First-principles data

With DFT-r2SCAN, we obtain for orthorhombic B4RuY in Pbam a real part of the dielectric function at 633 nm of 10 and an imaginary part of the dielectric function at 633 nm of 15.